[PET-OMAD-S (machine-learned potential)] Co1 Pd1 Si4 (No. 123): V/N = 14.0 Å3/atom